Calculated properties

DFT (r2SCAN) run on KMgH3 in No. 221, (2 1 1) surface finished: E_surf = 0.54 J/m²
DFT (r2SCAN) run on HfSnO4 in No. 65, (0 1 0) surface finished: E_surf = 1.40 J/m²
DFT (r2SCAN) run on ThAl4C4 in No. 87, (1 1 0) surface finished: E_surf = 1.76 J/m²
r2SCAN+rVV10 run on rock-salt PbPo, (3 1 1) surface finished: E_surf = 0.44 J/m²
r2SCAN+rVV10 run on Pb2Ti4O9F2 in No. 12, (1 0 0) surface finished: E_surf = 0.92 J/m²
DFT (r2SCAN) run on Nb3S4 in P63/m, (21-30) surface finished: E_surf = 0.93 J/m²
DFT (r2SCAN) run on LiHgPS4 in I-4, (301) surface finished: E_surf = 0.21 J/m²
DFT (r2SCAN) run on CaCu5-type YNi5, (20-21) surface finished: E_surf = 2.11 J/m²
DFT (r2SCAN) run on GdZnGaGe2 in P3m1, (10-12) surface finished: E_surf = 0.85 J/m²
DFT (r2SCAN) run on Hf2Ni3Al5 in No. 36, (1 3 1) surface, no spin finished: E_surf = 2.12 J/m²
DFT (r2SCAN) run on BaTcO3 in Pm-3m, (310) surface finished: E_surf = 1.51 J/m²
r2SCAN+U run on MgFeGaO4 in No. 91, (1 1 0) surface finished: E_surf = 1.52 J/m²
r2SCAN+rVV10 run on BaSnF6 in No. 148, (11-20) surface finished: E_surf = 0.41 J/m²
r2SCAN+D4 run on P4Se5 in No. 33, (0 1 1) surface finished: E_surf = 0.12 J/m²
DFT (r2SCAN) run on B2 NiAl in Pm-3m, (221) surface, no spin finished: E_surf = 2.11 J/m²
r2SCAN+rVV10 run on Ba5Bi2O2 in No. 12, (0 1 0) surface finished: E_surf = 0.57 J/m²
DFT (r2SCAN) run on Ti3Nb2Mo in No. 11, (1 0 1) surface finished: E_surf = 2.16 J/m²
DFT (r2SCAN) run on trigonal LiNbO3, (11-23) surface finished: E_surf = 1.18 J/m²
DFT (r2SCAN) run on Ca3SbBO3 in P63/mmc, (11-28) surface finished: E_surf = 0.91 J/m²
r2SCAN+rVV10 run on AgSbTe in No. 12, (2 0 1) surface finished: E_surf = 0.40 J/m²
DFT (r2SCAN) run on SrPd2Ge2 in No. 139, (1 0 3) surface finished: E_surf = 0.80 J/m²
r2SCAN+rVV10 run on RbNaPbO3 in No. 63, (1 3 1) surface finished: E_surf = 0.68 J/m²
DFT (r2SCAN) run on BiCo2O6 in P-31m, (11-22) surface finished: E_surf = 0.93 J/m²
DFT (r2SCAN) run on Zn3MnS4 in No. 121, (1 1 0) surface finished: E_surf = 0.57 J/m²